Calculated properties

| formula | symmetry | system | method | result |
|---|---|---|---|---|
| Sr4SbSe2Cl | I4/mmm | - | r2SCAN+rVV10 | energy above hull 52 meV/atom; cohesive energy 4.27 eV/atom; density 4.32 g/cm³; formation energy with spin-orbit coupling -2.113 eV/atom |
| Mn-Fe-Ir compound MnFe$_{14}$Ir | Cmmm, #65 | - | r²SCAN | field gradient Vzz (Mn) 1.00 ×10²¹ V/m²; field gradient's asymmetry (Mn) 0.92; quadrupole coupling size (Mn) 8.01 MHz; highest NQR line (Mn) 2.15 MHz |
| C$_{35}$H$_{24}$Cu$_{2}$N$_{2}$O$_{14}$ | P-1, #2 | - | HSE06 | calculated least direct gap 3.98 eV |
| CaAl3Ge | I4mm | - | r²SCAN | nearest neighbours (Al–Ge) 2.53 Å; nearest neighbours (Al–Al) 2.60 Å; nearest neighbours (Ca–Ge) 3.28 Å |
| calcium cobalt arsenide CaCo$_{6}$As$_{4}$ | P-6m2, #187 | - | r²SCAN | field gradient Vzz (Ca) -1.39 ×10²¹ V/m²; field gradient's asymmetry (Ca) 0.15; quadrupole coupling size (Ca) 1.38 MHz; highest NQR line (Ca) 0.294 MHz |
| CaIrBi2 | P4/nmm | - | r2SCAN+rVV10 | field gradient Vzz (Ca) -1.39 ×10²¹ V/m²; field gradient's asymmetry (Ca) 0.00; quadrupole coupling size (Ca) 1.37 MHz; highest NQR line (Ca) 0.293 MHz |
| ZrSe2 | R-3m | - | r2SCAN+rVV10 | electron density of states mass 1.3 m_e; effective density of conduction states at 300 K 3.8e+19 per cm³; distance to the next conduction band 2.19 eV; hole mass 0.41 m_e; hole density of states mass 1.1 m_e; effective density of valence states at 300 K 2.7e+19 per cm³ |
| thallium palladium fluoride Tl$_{2}$PdF$_{8}$ | C2/m, #12 | - | r²SCAN | distance to the next valence band of its spin 0.31 eV |
| CaV$_{4}$O$_{20}$P$_{4}$ | P-1, #2 | - | HSE06 | calculated least direct gap 1.67 eV |
| La2Ga6Sn | P-3m1 | - | r²SCAN | colour CIELAB (L*) 85; colour CIELAB (a*) 1; colour CIELAB (b*) 4; colour CIELAB (C*) 4 |
| Ti-Ni-Au compound Ti$_{4}$NiAu | P4/mmm, #123 | - | r²SCAN | mean Bader basin volume (Ti) 13.3 Å³; mean Bader basin volume (Ni) 18.0 Å³; mean Bader basin volume (Au) 23.1 Å³ |
| sodium thallium lanthanum iodide Na$_{2}$TlLaI$_{6}$ | R3, #146 | - | r2SCAN+rVV10 | mean Bader charge (Na) 0.87 e; mean Bader charge (Tl) 0.62 e; mean Bader charge (La) 1.90 e; mean Bader charge (I) -0.71 e |
| rubidium sodium chromium bromide Rb$_{3}$NaCr$_{2}$Br$_{9}$ | P-3m1, #164 | - | r2SCAN+U+rVV10 | formation energy -1.49 eV/atom |
| Ti-Sn compound Ti$_{3}$Sn | Pmmn, #59 | - | r²SCAN | states at Fermi level with spin-orbit coupling 0.55 per eV per atom |
| TaTe4 | P4/mcc | - | r2SCAN+rVV10 | field gradient Vzz (Ta) -1.65 ×10²¹ V/m²; field gradient's asymmetry (Ta) 0.00; quadrupole coupling size (Ta) 126 MHz; highest NQR line (Ta) 27.0 MHz; field gradient Vzz (Te) 43.4 ×10²¹ V/m²; field gradient's asymmetry (Te) 0.28 |
| Y-Ru-Pt-Al compound Y$_{2}$RuPtAl$_{4}$ | Amm2, #38 | 99Ru Mössbauer effect | r²SCAN | isomer shift against Ru metal (Ru) -0.11 mm/s; quadrupole coupling (Ru) 0.41 mm/s; field gradient Vzz (Ru) 5.31 ×10²¹ V/m²; field gradient's asymmetry (Ru) 0.76 |